## Pb2 S1 Te1 (C2/m, No. 12)
DFT (r2SCAN) results
energy per atom referenced to the C2/m atomic arrangement: -15.59 meV per atom

## Au2 Hf1 Ti1 (C2/m, No. 12), uniaxial [100] strain of +1.2%
DFT (r2SCAN) results
net magnetization: 0.4 μ_B/atom

## tantalum phosphide (TaP) (Cmcm, No. 63), ε<sub>biax</sub> = +1% in the (001) plane
SevenNet-0 (machine-learned potential) results
remark: doubtful: it relaxed to a cell whose proportions differ from the given one's by over 8%
strain energy per atom: 1.766 meV per atom
⟨σ<sub>∥</sub>⟩ (tension positive): 1.810 GPa

## Bi4 Br2 Ru1 (I4/m, No. 87), +3% (110) biaxial strain, out-of-plane dimension fixed
vdW-DF-cx results
CBM effective mass: 0.77 m_0